DFT results

Within EV93, TaCa$_{4}$SbN$_{6}$ [C2, monoclinic] is found to have an average high-frequency dielectric constant of 5.660 and a zero-frequency electronic refractive index (directional average) of 2.379.

Within optPBE-vdW, LaAgAs [P63/mmc] (remark: without LO-TO splitting) is found to have a highest Γ-point phonon frequency of 187 cm-1.

Within r2SCAN meta-GGA, Ba2Au2Ag2SnGe3 [C2] is found to have a V/N of 24 Å3/atom.

Within HSE06 hybrid DFT, the Zr-V-Pb compound ZrVPb [I4/mmm, tetragonal] is found to have a bulk modulus K of 130 GPa.